DFT results

## CH$_{3}$Cl adsorbate on Ni$_{2}$Al$_{3}$(10$\bar{1}$1), Al-terminated
detailed balance with unit sticking on rev-vdW-DF2 results
remark: this method missed its lab check on binding energies
log10 of the thermal desorption rate constant k$_{des}$ in s⁻¹ at 200 °C: 10.4
log10 of the thermal desorption rate constant k$_{des}$ in s⁻¹ at 300 °C: 11.0
log10 of the thermal desorption rate constant k$_{des}$ in s⁻¹ at 400 °C: 11.4

## SiBrI$_{3}$ adsorbate on a Mo/Si-terminated (110) slab of tetragonal MoSi$_{2}$
detailed balance with unit sticking on optB88-vdW//rev-vdW-DF2 results
remark: the same calculation in rev-vdW-DF2 missed its lab check on binding energies
log10 of the thermal desorption rate constant k$_{des}$ in s⁻¹ at 200 °C: -15.8
log10 of the thermal desorption rate constant k$_{des}$ in s⁻¹ at 300 °C: -10.0
log10 of the thermal desorption rate constant k$_{des}$ in s⁻¹ at 400 °C: -6.0

## Ni(acac)2 adsorbed on Al-terminated NiAl(100), acac: acetylacetonate
detailed balance with unit sticking on optB88-vdW//rev-vdW-DF2 results
remark: the same calculation in rev-vdW-DF2 missed its lab check on binding energies
log10 of the thermal desorption rate constant k$_{des}$ in s⁻¹ at 200 °C: -52.5
log10 of the thermal desorption rate constant k$_{des}$ in s⁻¹ at 300 °C: -39.6
log10 of the thermal desorption rate constant k$_{des}$ in s⁻¹ at 400 °C: -30.5

## Al(CH3CH(CH2)CH3)2(Me-amd) adsorbed on Al/Cu-terminated θ-CuAl2(101), Me-amd: N,N'-dimethylacetamidinate
detailed balance with unit sticking on r2SCAN+rVV10//rev-vdW-DF2 results
remark: the same calculation in rev-vdW-DF2 missed its lab check on binding energies
log10 of the thermal desorption rate constant k$_{des}$ in s⁻¹ at 200 °C: 1.8
log10 of the thermal desorption rate constant k$_{des}$ in s⁻¹ at 300 °C: 5.0
log10 of the thermal desorption rate constant k$_{des}$ in s⁻¹ at 400 °C: 7.2

## BH2N(C(CH3)(NCH(CH3)2))(CH(CH3)2) adsorbed on Co(0001)
detailed balance with unit sticking on rev-vdW-DF2 results
remark: this method missed its lab check on binding energies; a lower, chelated state may have been missed
log10 of the thermal desorption rate constant k$_{des}$ in s⁻¹ at 300 °C: 0.1

## Al(CH3)ClI adsorbed on Al/Cu-terminated η2-CuAl(001) (axes b < c < a)
detailed balance with unit sticking on r2SCAN+rVV10//rev-vdW-DF2 results
remark: the same calculation in rev-vdW-DF2 missed its lab check on binding energies
log10 of the thermal desorption rate constant k$_{des}$ in s⁻¹ at 200 °C: -6.0
log10 of the thermal desorption rate constant k$_{des}$ in s⁻¹ at 300 °C: -1.9
log10 of the thermal desorption rate constant k$_{des}$ in s⁻¹ at 400 °C: 0.9

## AlF on aluminum-terminated D0₂₃-structured ZrAl$_{3}$(110)
detailed balance with unit sticking on optB88-vdW//rev-vdW-DF2 results
remark: the same calculation in rev-vdW-DF2 missed its lab check on binding energies
log10 of the thermal desorption rate constant k$_{des}$ in s⁻¹ at 200 °C: -0.3
log10 of the thermal desorption rate constant k$_{des}$ in s⁻¹ at 300 °C: 2.4
log10 of the thermal desorption rate constant k$_{des}$ in s⁻¹ at 400 °C: 4.3

## Al(CH3)3 adsorbed on Pt(111)
detailed balance with unit sticking on r2SCAN+rVV10//rev-vdW-DF2 results
remark: the same calculation in rev-vdW-DF2 missed its lab check on binding energies; a bond is so stretched that an adsorbate may be little more than its pieces
log10 of the thermal desorption rate constant k$_{des}$ in s⁻¹ at 200 °C: -14.6
log10 of the thermal desorption rate constant k$_{des}$ in s⁻¹ at 300 °C: -8.8
log10 of the thermal desorption rate constant k$_{des}$ in s⁻¹ at 400 °C: -4.8

## cyclo[C(CH2CH3)CH2CH2CH2CH] adsorbed on Ir(100)
detailed balance with unit sticking on r2SCAN+rVV10//rev-vdW-DF2 results
remark: the same calculation in rev-vdW-DF2 missed its lab check on binding energies
log10 of the thermal desorption rate constant k$_{des}$ in s⁻¹ at 200 °C: -5.0
log10 of the thermal desorption rate constant k$_{des}$ in s⁻¹ at 300 °C: -0.9
log10 of the thermal desorption rate constant k$_{des}$ in s⁻¹ at 400 °C: 1.9

## Ru(chd)(CO)3 adsorbed on Ru(10-15), chd: 1,3-cyclohexadiene
detailed balance with unit sticking on RPBE//rev-vdW-DF2 results
remark: the same calculation in rev-vdW-DF2 missed its lab check on binding energies; some starts fell apart, so it may be short-lived
log10 of the thermal desorption rate constant k$_{des}$ in s⁻¹ at 200 °C: -1.0
log10 of the thermal desorption rate constant k$_{des}$ in s⁻¹ at 300 °C: 2.6
log10 of the thermal desorption rate constant k$_{des}$ in s⁻¹ at 400 °C: 5.0

## CH2CHCCH adsorbed on Rh(100)
detailed balance with unit sticking on rev-vdW-DF2 results
remark: this method missed its lab check on binding energies
log10 of the thermal desorption rate constant k$_{des}$ in s⁻¹ at 200 °C: -24.9
log10 of the thermal desorption rate constant k$_{des}$ in s⁻¹ at 300 °C: -17.2
log10 of the thermal desorption rate constant k$_{des}$ in s⁻¹ at 400 °C: -11.9

## Mo(C$_{6}$H$_{6}$)$_{2}$ adsorbate on Mo$_{5}$Si$_{3}$(110), Si-terminated
detailed balance with unit sticking on r2SCAN+rVV10//rev-vdW-DF2 results
remark: the same calculation in rev-vdW-DF2 missed its lab check on binding energies
log10 of the thermal desorption rate constant k$_{des}$ in s⁻¹ at 200 °C: 4.3
log10 of the thermal desorption rate constant k$_{des}$ in s⁻¹ at 300 °C: 6.3
log10 of the thermal desorption rate constant k$_{des}$ in s⁻¹ at 400 °C: 7.7

## [CH3][N]1[SiH]2[N]([CH3])[C]12[CH3] adsorbed on Ni(111)
detailed balance with unit sticking on RPBE//rev-vdW-DF2 results
remark: the same calculation in rev-vdW-DF2 missed its lab check on binding energies; some starts fell apart, so it may be short-lived
log10 of the thermal desorption rate constant k$_{des}$ in s⁻¹ at 200 °C: -7.5
log10 of the thermal desorption rate constant k$_{des}$ in s⁻¹ at 300 °C: -3.1
log10 of the thermal desorption rate constant k$_{des}$ in s⁻¹ at 400 °C: 0.0

## tmeda adsorbed on Co/Si-terminated CoSi2(110), tmeda: tetramethylethylenediamine
detailed balance with unit sticking on rev-vdW-DF2 results
remark: this method missed its lab check on binding energies
log10 of the thermal desorption rate constant k$_{des}$ in s⁻¹ at 200 °C: 4.8
log10 of the thermal desorption rate constant k$_{des}$ in s⁻¹ at 300 °C: 7.3
log10 of the thermal desorption rate constant k$_{des}$ in s⁻¹ at 400 °C: 9.0

## SiF$_{2}$I$_{2}$/ZrSi$_{2}$(021) (c < a < b setting, Si-terminated)
detailed balance with unit sticking on optB88-vdW//rev-vdW-DF2 results
remark: the same calculation in rev-vdW-DF2 missed its lab check on binding energies; some starts fell apart, so it may be short-lived
log10 of the thermal desorption rate constant k$_{des}$ in s⁻¹ at 200 °C: 10.2
log10 of the thermal desorption rate constant k$_{des}$ in s⁻¹ at 300 °C: 11.2
log10 of the thermal desorption rate constant k$_{des}$ in s⁻¹ at 400 °C: 11.9

## CH3F adsorbed on Si-terminated HfSi(210) (axes b < c < a)
detailed balance with unit sticking on r2SCAN+rVV10//rev-vdW-DF2 results
remark: the same calculation in rev-vdW-DF2 missed its lab check on binding energies
log10 of the thermal desorption rate constant k$_{des}$ in s⁻¹ at 200 °C: 7.9
log10 of the thermal desorption rate constant k$_{des}$ in s⁻¹ at 300 °C: 9.1
log10 of the thermal desorption rate constant k$_{des}$ in s⁻¹ at 400 °C: 9.9